First-principles data

At the r2SCAN meta-GGA level, EuCu$_{4}$P$_{3}$ (#123) shows a mean Bader charge (Eu) of 1.37 e, a mean Bader charge (Cu) of 0.26 e and a mean Bader charge (P) of -0.80 e.
According to r2SCAN meta-GGA, CoRhSn4 (I4/mcm) has a states at the Fermi level per eV per atom of its element (Co 3d) of 0.66, a states at the Fermi level per eV per atom of its element (Rh 4d) of 0.39, a states at the Fermi level per eV per atom of its element (Sn 5s) of 0.076 and a states at the Fermi level per eV per atom of its element (Sn 5p) of 0.18.
At the r2SCAN meta-GGA level, Sr$_{2}$RhPdAl$_{4}$ (#38) shows a volume of 22.3 Å³ per atom.
According to r2SCAN meta-GGA, KTl2SbF6 (P21/c) has an electrons per atom (filled shells, Sb 5s) of 1.8, a band centre from the valence band top (filled shells, Sb 5s) of -5.74 eV, an electrons per atom (filled shells, Sb 5p) of 1.0, a band centre from the valence band top (filled shells, Sb 5p) of -5.28 eV, an electrons per atom (filled shells, F 2p) of 5.6 and a band centre from the valence band top (filled shells, F 2p) of -3.90 eV.